A surface W atom (bonded to 10 W, and to C of the adsorbate; 0.1 Å above the adsorbate-free surface's top heavy atom; one of 2 alike) beside intact adsorbed 3-hexyne on clean W(110) (0.88 nm⁻² coverage) was studied in r²SCAN ΔSCF on r²SCAN+rVV10 geometries (remark: its lab check passed, but had no case like this), where its EB(W 4f7/2) (EF = 0, calibrated to one experimental line) equals 31.35 eV, its ΔBE(W 4f7/2) vs. the substrate peak equals -0.04 eV, its initial-state term of ΔEB(W 4f7/2) relative to the substrate line equals 0.07 eV and its core-hole screening contribution to the W 4f7/2 BE shift relative to the substrate signal equals -0.11 eV.